| formula | symmetry | method | result |
|---|---|---|---|
| intermetallic ScHfFeRu | P4mm, No. 99 | r2SCAN | absolute value of eQV_zz/h at the ruthenium nucleus 21.3 MHz; highest ν_NQR(Ru) 6.39 MHz |
| AlKP2S6 | Fdd2, No. 43 | r2SCAN+rVV10 | absolute value of eQV_zz/h at the aluminum nucleus 3.51 MHz; highest ν_NQR(Al) 1.02 MHz; main component Vzz of the EFG tensor at P -0.36 ×10²¹ V/m²; P-site field-gradient asymmetry parameter 0.52 |
| intermetallic Sc3Zr2Zn | P4/mmm, No. 123 | r2SCAN | absolute value of eQV_zz/h at the zinc nucleus 5.99 MHz; highest ν_NQR(Zn) 1.80 MHz |
| AlCsGeO4 | Imm2, No. 44 | r2SCAN | absolute value of eQV_zz/h at the germanium nucleus 25.5 MHz; highest ν_NQR(Ge) 4.25 MHz |
| sodium strontium rhodium oxide (NaSr3RhO6) | R-3c, No. 167 | r2SCAN | absolute value of eQV_zz/h at the strontium nucleus 49.5 MHz; highest ν_NQR(Sr) 8.14 MHz; main component Vzz of the EFG tensor at Rh 13.5 ×10²¹ V/m²; Rh-site field-gradient asymmetry parameter 0.14; main component Vzz of the EFG tensor at O 9.16 ×10²¹ V/m²; O-site field-gradient asymmetry parameter 0.34 |
| scandium nickel ruthenium boride (Sc2NiRu5B2) | P4/mbm, No. 127 | r2SCAN | absolute value of eQV_zz/h at the nickel nucleus 16.4 MHz; highest ν_NQR(Ni) 8.21 MHz; main component Vzz of the EFG tensor at B 0.20 ×10²¹ V/m²; B-site field-gradient asymmetry parameter 0.50; absolute value of eQV_zz/h at the boron nucleus 0.194 MHz; highest ν_NQR(B) 0.101 MHz |
| ZrV2Mo | Immm | r2SCAN | absolute value of eQV_zz/h at the vanadium nucleus 0.591 MHz; highest ν_NQR(V) 0.126 MHz; main component Vzz of the EFG tensor at Mo -3.96 ×10²¹ V/m²; Mo-site field-gradient asymmetry parameter 0.27; absolute value of eQV_zz/h at the molybdenum nucleus 2.11 MHz; highest ν_NQR(Mo) 0.623 MHz |
| lanthanum germanide (LaGe2) | Cmmm, No. 65 | r2SCAN | absolute value of eQV_zz/h at the germanium nucleus 44.6 MHz; highest ν_NQR(Ge) 6.94 MHz |
| sodium scandium indium iodide (NaScIn2I6) | R3, No. 146 | r2SCAN+rVV10 | absolute value of eQV_zz/h at the scandium nucleus 0.805 MHz; highest ν_NQR(Sc) 0.173 MHz |
| ZnGe2Br6 | C2/c, No. 15 | r2SCAN+rVV10 | absolute value of eQV_zz/h at the germanium nucleus 24.8 MHz; highest ν_NQR(Ge) 4.12 MHz |
| intermetallic MgPd2Zn2 | P4/mbm, No. 127 | r2SCAN | absolute value of eQV_zz/h at the palladium nucleus 117 MHz; highest ν_NQR(Pd) 35.0 MHz; main component Vzz of the EFG tensor at Zn -3.50 ×10²¹ V/m²; Zn-site field-gradient asymmetry parameter 0.42; absolute value of eQV_zz/h at the zinc nucleus 10.3 MHz; highest ν_NQR(Zn) 2.99 MHz |
| titanium copper antimonide (Ti5CuSb2) | I4/mcm, No. 140 | r2SCAN | absolute value of eQV_zz/h at the antimony nucleus 158 MHz; highest ν_NQR(Sb) 43.0 MHz |
| MnCa2GeO6 | P21/c, No. 14 | r2SCAN+U | absolute value of eQV_zz/h at the manganese nucleus 2.58 MHz; highest ν_NQR(Mn) 0.722 MHz; main component Vzz of the EFG tensor at Ge -0.36 ×10²¹ V/m²; Ge-site field-gradient asymmetry parameter 0.81; absolute value of eQV_zz/h at the germanium nucleus 1.73 MHz; highest ν_NQR(Ge) 0.272 MHz |
| KSr2SbCl8 | P2/m | r2SCAN+rVV10 | absolute value of eQV_zz/h at the strontium nucleus 22.7 MHz; highest ν_NQR(Sr) 3.55 MHz; main component Vzz of the EFG tensor at Sb 6.04 ×10²¹ V/m²; Sb-site field-gradient asymmetry parameter 0.02; absolute value of eQV_zz/h at the antimony nucleus 79.3 MHz; highest ν_NQR(Sb) 23.8 MHz |
| magnesium titanium oxide (MgTiO3) | P-1, No. 2 | r2SCAN | absolute value of eQV_zz/h at the titanium nucleus 19.7 MHz; highest ν_NQR(Ti) 3.98 MHz |
| intermetallic HfZrNi | Fddd, No. 70 | r2SCAN | absolute value of eQV_zz/h at the zirconium nucleus 51.6 MHz; highest ν_NQR(Zr) 14.9 MHz; main component Vzz of the EFG tensor at Ni 2.87 ×10²¹ V/m²; Ni-site field-gradient asymmetry parameter 0.80; absolute value of eQV_zz/h at the nickel nucleus 11.3 MHz; highest ν_NQR(Ni) 6.20 MHz |
| intermetallic LaMg2 | P6/mmm, No. 191 | r2SCAN | absolute value of eQV_zz/h at the magnesium nucleus 3.51 MHz; highest ν_NQR(Mg) 1.05 MHz |
| MgSc2HfS6 | R3 | r2SCAN | absolute value of eQV_zz/h at the hafnium nucleus 140 MHz; highest ν_NQR(Hf) 30.0 MHz |
| intermetallic La2Rh4ZnSn3 | P-4m2, No. 115 | r2SCAN | absolute value of eQV_zz/h at the zinc nucleus 6.29 MHz; highest ν_NQR(Zn) 1.89 MHz |
| cesium terbium sulfide (CsTbS2) | R-3m, No. 166 | r2SCAN+rVV10 | absolute value of eQV_zz/h at the sulfur nucleus 0.332 MHz; highest ν_NQR(S) 0.166 MHz |
| intermetallic La2Ag3Zn4In | P-4m2, No. 115 | r2SCAN | absolute value of eQV_zz/h at the indium nucleus 169 MHz; highest ν_NQR(In) 28.2 MHz |
| TlP2IO8 | C2/m, No. 12 | r2SCAN | absolute value of eQV_zz/h at the iodine nucleus 244 MHz; highest ν_NQR(I) 72.8 MHz |
| barium scandium indium sulfide (Ba2ScInS5) | Cmc21, No. 36 | r2SCAN+rVV10 | absolute value of eQV_zz/h at the indium nucleus 207 MHz; highest ν_NQR(In) 32.9 MHz |
| intermetallic Hf2TiPd2Al5 | P4/mbm, No. 127 | r2SCAN | absolute value of eQV_zz/h at the titanium nucleus 6.44 MHz; highest ν_NQR(Ti) 1.38 MHz; main component Vzz of the EFG tensor at Pd 5.55 ×10²¹ V/m²; Pd-site field-gradient asymmetry parameter 0.55; absolute value of eQV_zz/h at the palladium nucleus 88.6 MHz; highest ν_NQR(Pd) 25.2 MHz |
| barium nickel hafnium sulfide (BaNiHfS3) | Cmcm, No. 63 | r2SCAN | absolute value of eQV_zz/h at the nickel nucleus 7.50 MHz; highest ν_NQR(Ni) 4.01 MHz; main component Vzz of the EFG tensor at Hf -8.83 ×10²¹ V/m²; Hf-site field-gradient asymmetry parameter 0.68; absolute value of eQV_zz/h at the hafnium nucleus 720 MHz; highest ν_NQR(Hf) 147 MHz |
| titanium aluminum antimonide (Ti5AlSb3) | P63/mcm, No. 193 | r2SCAN | absolute value of eQV_zz/h at the antimony nucleus 106 MHz; highest ν_NQR(Sb) 31.4 MHz |
| Al2SrAs2O7 | R32, No. 155 | r2SCAN | absolute value of eQV_zz/h at the aluminum nucleus 5.53 MHz; highest ν_NQR(Al) 1.66 MHz; main component Vzz of the EFG tensor at As -26.3 ×10²¹ V/m²; As-site field-gradient asymmetry parameter 0.00; absolute value of eQV_zz/h at the arsenic nucleus 197 MHz; highest ν_NQR(As) 98.7 MHz |
| U2AsN2 | P-3m1 | r2SCAN | absolute value of eQV_zz/h at the nitrogen nucleus 0.043 MHz; highest ν_NQR(N) 0.032 MHz |
| hafnium niobium telluride (HfNb2Te2) | I4/mmm, No. 139 | r2SCAN+rVV10 | absolute value of eQV_zz/h at the niobium nucleus 8.36 MHz; highest ν_NQR(Nb) 1.39 MHz; main component Vzz of the EFG tensor at Te 1.70 ×10²¹ V/m²; Te-site field-gradient asymmetry parameter 0.00 |
| BaN2H6Br2 | R-3m, No. 166 | r2SCAN+rVV10 | absolute value of eQV_zz/h at the nitrogen nucleus 3.47 MHz; highest ν_NQR(N) 2.61 MHz; main component Vzz of the EFG tensor at H 3.49 ×10²¹ V/m²; H-site field-gradient asymmetry parameter 0.12; absolute value of eQV_zz/h at the hydrogen nucleus 0.241 MHz; highest ν_NQR(H) 0.188 MHz |
| hydrohalite (NaCl·2H2O) | - | r2SCAN+rVV10 | absolute value of eQV_zz/h at the chlorine nucleus 3.18 MHz; highest ν_NQR(Cl) 1.64 MHz |
| magnesium niobium molybdenum oxide (Mg2Nb2MoO8) | C2/c, No. 15 | r2SCAN+U | absolute value of eQV_zz/h at the niobium nucleus 41.8 MHz; highest ν_NQR(Nb) 6.87 MHz; main component Vzz of the EFG tensor at Mo 1.84 ×10²¹ V/m²; Mo-site field-gradient asymmetry parameter 0.20; absolute value of eQV_zz/h at the molybdenum nucleus 0.979 MHz; highest ν_NQR(Mo) 0.291 MHz |